Computed values

r2SCAN shifted to the HSE06 gap run on potassium gallium sulfate (space group C2/m, no. 12) finished: long-wavelength index of refraction = 1.58, high-frequency dielectric constant = 2.50, index of refraction at 589 nm = 1.59, birefringence in the long-wavelength limit = 0.023, birefringence at 589 nm = 0.024, Abbe's number = 80
r2SCAN shifted to the HSE06 gap + spin-orbit coupling run on BaBi2F8 (space group C2/m, no. 12) finished: long-wavelength index of refraction = 1.77, high-frequency dielectric constant = 3.14, index of refraction at 589 nm = 1.80, birefringence in the long-wavelength limit = 0.021, birefringence at 589 nm = 0.022, Abbe's number = 34